formula  symmetry  system  theory  remark  result
alpha-Al2O3  R-3c  Os on Al's site, charge +1, spin 1, about C1 symmetry, nucleus: O with 3 Al at 1.85 to 2.00 Å and 1 Os at 1.99 Å, 1.99 Å from the atom with the most spin  HSE  not fully relaxed  ¹⁷O hyperfine coupling (A$_{xx}$ + A$_{yy}$ + A$_{zz}$)/3 -2.25 MHz; uniaxial hyperfine constant b of the oxygen-17 nucleus (A∥ = a + 2b) -4.79 MHz; spin density integrated over the atom's Voronoi cell 0.059 electrons; local s-channel spin population (PAW-sphere projection) 0.001 electrons; site-projected net spin of p character (PAW sphere) 0.031 electrons
monoclinic HfO$_2$  #14  pair made of an Y-for-Hf substitution and a Sn-for-Hf substitution, charge +1, spin 1, about C1 symmetry, nucleus: O with 3 Hf at 2.05 to 2.21 Å, 2.59 Å from the atom with the most spin  DD-PBE0 on HSE06 geometries  -  ¹⁷O hyperfine coupling (A$_{xx}$ + A$_{yy}$ + A$_{zz}$)/3 -8.41 MHz; uniaxial hyperfine constant b of the oxygen-17 nucleus (A∥ = a + 2b) -8.88 MHz; C$_Q$(¹⁷O) -2.39 MHz; spin density integrated over the atom's Voronoi cell 0.104 electrons
MgO  #225  Li-for-Mg substitution, charge 0, spin 1/2, about C4v symmetry, nucleus: O with 5 Mg at 2.06 to 2.09 Å and 1 Li at 2.15 Å, 3.0 Å from the atom with the most spin, mean of 4 alike  DD-PBE0 on HSE06 geometries  HSE06, which gave the structure, may spread the hole too far  ¹⁷O hyperfine coupling (A$_{xx}$ + A$_{yy}$ + A$_{zz}$)/3 -3.59 MHz; uniaxial hyperfine constant b of the oxygen-17 nucleus (A∥ = a + 2b) -5.53 MHz; C$_Q$(¹⁷O) -0.71 MHz; spin density integrated over the atom's Voronoi cell 0.031 electrons
m-ZrO$_2$  -  pair made of a Sc-for-Zr substitution and a Nb-for-Zr substitution, charge -1, spin 1/2, about C1 symmetry, nucleus: O with 1 Nb at 2.04 Å and 2 Zr at 2.05 to 2.18 Å, 2.04 Å from the atom with the most spin  HSE  -  ¹⁷O hyperfine coupling (A$_{xx}$ + A$_{yy}$ + A$_{zz}$)/3 2.27 MHz; uniaxial hyperfine constant b of the oxygen-17 nucleus (A∥ = a + 2b) -3.22 MHz; C$_Q$(¹⁷O) -1.37 MHz; asymmetry of the EFG tensor 0.69; spin density integrated over the atom's Voronoi cell 0.026 electrons; site-projected net spin of p character (PAW sphere) 0.003 electrons
ordered Hf$_{0.5}$Zr$_{0.5}$O$_2$  #7  Au-for-Hf substitution, polar orthorhombic phase, Hf and Zr in alternate (001) planes, charge 0, spin 1/2, about C1 symmetry, nucleus: O with 2 Zr at 2.06 to 2.13 Å and 1 Au at 2.20 Å, with the most spin  r2SCAN on HSE06 geometries  in a test radical the isotropic part was over 25% off the all-electron value  ¹⁷O hyperfine coupling (A$_{xx}$ + A$_{yy}$ + A$_{zz}$)/3 -90.6 MHz; uniaxial hyperfine constant b of the oxygen-17 nucleus (A∥ = a + 2b) -66.0 MHz
β-Ga2O3  C2/m  Be on Ga's site next to Sn on Ga's site, charge +1, spin 1/2, on the Ga site with 4 O at a mean 1.84 Å and the Ga site with 6 O at a mean 2.00 Å, about Cs symmetry, nucleus: O with 1 Be at 1.59 Å and 2 Ga at 1.83 to 1.94 Å, 2.68 Å from the atom with the most spin, mean of 2 alike  PBEsol on HSE06 geometries  -  ¹⁷O hyperfine coupling (A$_{xx}$ + A$_{yy}$ + A$_{zz}$)/3 -4.25 MHz; uniaxial hyperfine constant b of the oxygen-17 nucleus (A∥ = a + 2b) -12.8 MHz; C$_Q$(¹⁷O) 4.34 MHz; spin density integrated over the atom's Voronoi cell 0.082 electrons
HfSiO4  I41/amd  F on O's site next to Si on Hf's site, charge 0, spin 1/2, about C1 symmetry, nucleus: O with 2 Si at 1.67 to 1.75 Å and 1 Hf at 2.25 Å, 1.75 Å from the atom with the most spin  r2SCAN on HSE06 geometries  in a test radical the isotropic part was over 25% off the all-electron value  ¹⁷O hyperfine coupling (A$_{xx}$ + A$_{yy}$ + A$_{zz}$)/3 -19.8 MHz; uniaxial hyperfine constant b of the oxygen-17 nucleus (A∥ = a + 2b) -5.94 MHz